First-principles data

Crystal, Symmetry, Case, Functional, Remark, Energy of substitution [eV]
beryllium telluride, F-43m, "point defect Br_Te, 1 in 27", MACE-MPA-0 (machine-learned potential), -, 0.54
W, Pm-3n, "Pd substituting for W (12-fold site), 1 in 32", hybrid DFT (HSE06), doubtful: it includes the strain energy of another functional's geometry, 0.46
RuCu2Al6, P-3m1, "point defect Ag_Cu, 1 in 8", DFT (PBEsol), -, 0.39
NaAgIn2Te4, I-42m, "point defect Hg_In, 1 in 8", hybrid DFT (HSE06), doubtful: it includes the strain energy of another functional's geometry, 1.48
Mg6PtGa2, P31m, "point defect Pb_Mg (13-fold site), 1 in 36", DFT (PBEsol), doubtful, 0.39
CaMgAl, P-62m, "point defect Cd_Al (next to 6 Ca and 3 Mg), 1 in 9", hybrid DFT (HSE06), doubtful, 0.01
BaCuSn, P63/mmc, "point defect Au_Cu, 1 in 8", BEEF-vdW, doubtful: it includes the strain energy of another functional's geometry, -0.84
Sb4SeTe5, R3m, "point defect As_Se, 1 in 4", rev-vdW-DF2, -, 0.70
Sr3Au2, R-3, "Ag substituting for Au, 1 in 12", DFT (r2SCAN), -, 1.16
HfSnPtS6, P3m1, "point defect Ge_Sn, 1 in 4", DFT-LDA, doubtful: it includes the strain energy of another functional's geometry, 0.54
CaRh3O4, Pm-3n, "point defect F_O, 1 in 16", SevenNet-0 (machine-learned potential), -, -0.29
Cu9GaAl2, P4/mmm, "Si substituting for Al, 1 in 8", PET-OMat-S (machine-learned potential), -, 0.56